We ran r²SCAN+SOC on LaPd2Ga (R-3m) and found that its density of states within about 0.4 eV of the Fermi level is 0.531 states/eV per atom. We ran PBEsol on AuMgPtSc (No. 216) and found that its elastic constant C44 is 59.45 GPa, its Poisson's ratio (Hill average) is 0.355, its longitudinal speed of sound in a polycrystal is 3.984 km/s, its transverse speed of sound in a polycrystal is 1.889 km/s and its elastic Debye temperature is 245.2 K. We ran PBEsol+DMFT on a neutral vacant Pt site (VPt) in Cu<sub>2</sub>NiPt (No. 119) (periodic cell with 32 atoms) and found that its largest lasting moment of a d shell in the paramagnet is 0.458 μB and its largest instantaneous moment of a d shell is 1.026 μB. When OZn (No. 87) is calculated with r2SCAN, the energy of formation is -1.54 eV per atom. When OZn (zincite, P63mc) is measured, the formation enthalpy is -348.28 kJ/mol (298 K). When a neutral In-on-Sb antisite defect (InSb) (site 1 of 2) in ordered InP<sub>0.5</sub>Sb<sub>0.5</sub> (No. 1) (vs. pure elements, 32 atoms/cell) is calculated with r2SCAN, the defect formation energy is 1.55 eV. We ran GFN1-xTB (tight binding) on AgCd<sub>2</sub>Cu<sub>3</sub>I<sub>8</sub> (No. 5) and found that its hole mass (harmonic mean over directions) is 0.850 m_e and its energy of mixing from Ag2CdI4 and Cu2CdI4 in the I-42m structure is -2.551 meV/atom. When a 2D sheet of Br<sub>3</sub>Y (No. 148) (1L nanosheet) is calculated with LDA, the electron affinity is 3.73 eV. When the Au(0001) surface (No. 166) (21.4-Å-thick slab) is calculated with rev-vdW-DF2, the work function is 5.56 eV. When Au (Fm-3m) is measured, the work function is 5.1 eV (approximate). We ran r2SCAN on a neutral Sn-on-Cu antisite defect (SnCu) in Cu<sub>4</sub>SnZn<sub>8</sub> (No. 12) (periodic cell with 26 atoms) and found that its density of states within about 0.4 eV of the Fermi level is 0.296 states/eV per atom. When a Pb dopant on a Ge site (PbGe) in cristobalite-type GeO<sub>2</sub> (No. 92) (1-in-8 replacement) is calculated with optB88-vdW, the theoretical widest gap near the Fermi level is 2.410 eV and the theoretical gap between filled and empty levels is 2.410 eV. Experimentally, undoped GeO2 (rutile, P42/mnm) has a band gap of 4.68 eV. We ran PBEsol on PbSc (No. 62) and found that its density of states within about 0.4 eV of the Fermi level is 0.688 states/eV per atom. When the HOSeY(100) surface (No. 11) (20.6-Å-thick slab) is calculated with LDA, the theoretical smallest direct gap is 2.486 eV. We ran r2SCAN on As<sub>2</sub>K<sub>4</sub>Pd (No. 166) and found that its lattice constant a is 5.602 Å, its lattice constant c is 27.75 Å, its density is 2.727 g/cm³, its mean distance to the nearest neighbour is 2.957 Å and its shortest distance between two atoms is 2.346 Å. When a neutral B interstitial in Nb3Pd2 (I4/mmm) (25-atom cell, Pd-rich) is calculated with r2SCAN, the defect formation energy is 0.58 eV. We ran r2SCAN on neutral interstitial N (N<sub>i</sub>) in Hf<sub>4</sub>N<sub>2</sub>Zn (No. 11) (periodic cell with 28 atoms) and found that its density of states within about 0.4 eV of the Fermi level is 0.267 states/eV per atom. When InIr<sub>2</sub>Nb<sub>2</sub> (No. 127) is calculated with PET-OMat-S (machine-learned potential), the shear modulus (Hill average) is 56.79 GPa, the Young's modulus (Hill average) is 155.2 GPa, the elastic constant C11 is 233.1 GPa, the elastic constant C12 is 189.2 GPa, the elastic constant C13 is 141.1 GPa and the elastic constant C33 is 344.4 GPa. When the Mg<sub>5</sub>Zn(10-10) surface (No. 155) (6.2-Å-thick slab) is calculated with r2SCAN, the density of states within about 0.2 eV of the Fermi level is 0.393 states/eV per atom. When Au<sub>2</sub>Cu<sub>3</sub> (No. 71) is calculated with PBEsol, the density of states within about 0.2 eV of the Fermi level is 0.278 states/eV per atom, the shear modulus (Hill average) is 33.06 GPa, the Young's modulus (Hill average) is 92.91 GPa, the Poisson's ratio (Hill average) is 0.405, the longitudinal speed of sound in a polycrystal is 3.834 km/s and the transverse speed of sound in a polycrystal is 1.530 km/s. When the (001) surface of Sc5TiIn6 (Immm) (6.6 Å film) is calculated with HISS, the theoretical band gap is 0.00 eV. We ran r²SCAN+D3(BJ) on Cd substituting for Mg in Mg2Cu3P (P63/mmc) (1 in 12) and found that its density of states within about 0.4 eV of the Fermi level is 0.200 states/eV per atom. When the RuSn<sub>4</sub>(110) surface (No. 68) (11.0-Å-thick slab) is calculated with optB86b-vdW, the work function is 4.40 eV. When the AgCl<sub>3</sub>Sn(0001) surface (No. 148) (12.0-Å-thick slab) is calculated with r2SCAN, the electron affinity is 3.69 eV. When an As dopant on a Se site (AsSe) (3-fold site) in BaSe<sub>3</sub>Si (No. 12) (As doping level: 4.17%) is calculated with r²SCAN0 (remark: doubtful), the theoretical widest gap near the Fermi level is 2.544 eV. We ran BEEF-vdW on the (100) surface of MgScHf (P4/nmm) (11.1 Å film) and found that its density of states within about 0.2 eV of the Fermi level is 1.147 states/eV per atom.